Calculated properties

Crystal  Space group  System  Method  Result
Sn2InLa5  I4/mcm  Mössbauer hyperfine parameters of 119Sn  r2SCAN  QS(Sn) 0.69 mm/s; electric field gradient (EFG) Vzz at tin nuclei -7.50 ×10²¹ V/m²; EFG asymmetry (Sn) 0.85
GaAu2MgBa  I-4m2  Mössbauer hyperfine parameters of 197Au  r2SCAN  QS(Au) 1.98 mm/s; electric field gradient (EFG) Vzz at gold nuclei 18.6 ×10²¹ V/m²; EFG asymmetry (Au) 0.16
AuCo2Sc5  I4/mcm  Mössbauer hyperfine parameters of 197Au  r2SCAN  QS(Au) 0.03 mm/s
IrCu3Zn4  Pmma  193Ir Mössbauer spectrum  r2SCAN  QS(Ir) 1.72 mm/s; electric field gradient (EFG) Vzz at iridium nuclei 10.8 ×10²¹ V/m²; EFG asymmetry (Ir) 0.42
YIrZn  Pnma  193Ir Mössbauer spectrum  r2SCAN  QS(Ir) 2.66 mm/s; electric field gradient (EFG) Vzz at iridium nuclei 15.4 ×10²¹ V/m²; EFG asymmetry (Ir) 0.87
VMoNiIr  Pmmm  193Ir Mössbauer spectrum  r2SCAN  QS(Ir) 1.18 mm/s; electric field gradient (EFG) Vzz at iridium nuclei 6.61 ×10²¹ V/m²; EFG asymmetry (Ir) 1
Ir2NiCa2  Immm  Mössbauer hyperfine parameters of 193Ir  r2SCAN  QS(Ir) -1.99 mm/s; electric field gradient (EFG) Vzz at iridium nuclei -12.9 ×10²¹ V/m²; EFG asymmetry (Ir) 0.15
Au2Ag4Sr  Cmmm  Mössbauer hyperfine parameters of 197Au  r2SCAN  QS(Au) -3.40 mm/s; electric field gradient (EFG) Vzz at gold nuclei -32.1 ×10²¹ V/m²; EFG asymmetry (Au) 0.00
Au2Pt3Ba8  C2/m  Mössbauer hyperfine parameters of 197Au  r2SCAN  QS(Au) 0.18 mm/s; electric field gradient (EFG) Vzz at gold nuclei 1.57 ×10²¹ V/m²; EFG asymmetry (Au) 0.76
AuSr2Ge3  Fmmm  Mössbauer hyperfine parameters of 197Au  r2SCAN  QS(Au) 3.02 mm/s; electric field gradient (EFG) Vzz at gold nuclei 28.5 ×10²¹ V/m²; EFG asymmetry (Au) 0.03
BaPd2Au3  P6/mmm  197Au Mössbauer spectrum  r2SCAN  QS(Au) 3.06 mm/s; electric field gradient (EFG) Vzz at gold nuclei 26.2 ×10²¹ V/m²; EFG asymmetry (Au) 0.80
Sr3Ir2Ge2  Pbcm  193Ir Mössbauer spectrum  r2SCAN  QS(Ir) 5.40 mm/s; electric field gradient (EFG) Vzz at iridium nuclei 30.7 ×10²¹ V/m²; EFG asymmetry (Ir) 0.95